Simulation summary

formula & symmetry & system & functional & remark & result \\
\hline
ordered Zr0.75Ti0.25Pd3 & P-3m1 & - & HSE03 & - & N(E) within ~0.4 eV of E_F 0.209 states/eV per atom \\
La2Zn3Si & Fmmm & - & optB88-vdW & - & N(E) within ~0.4 eV of E_F 0.775 states/eV per atom \\
ScAg2O4 & I41/a & under uniaxial strain of -0.75% in the [001] direction & v2-sregTM & doubtful: the average over energy may be far from the value at the Fermi level itself, and can even change the other way & N(E) within ~0.4 eV of E_F 0.509 states/eV per atom \\
Ag8Sn2Sb & C2/m & - & MS0 & - & N(E) within ~0.4 eV of E_F 0.280 states/eV per atom \\
Ta8N & P42/mnm & - & PBEsol+SOC & - & N(E) within ~0.4 eV of E_F 0.821 states/eV per atom \\
Hg3SnPb2As3Sb3 & Cm & - & PBEsol+SOC & - & N(E) within ~0.4 eV of E_F 0.188 states/eV per atom \\
ZrW4Se10 & P-3m1 & - & MGGAC & - & N(E) within ~0.4 eV of E_F 0.432 states/eV per atom \\
BaNi4O8 & R-3m & - & SCAN & - & N(E) within ~0.4 eV of E_F 0.391 states/eV per atom; spin polarisation in the vicinity of the Fermi level 67.50 %; maximum local spin moment 1.500 μB \\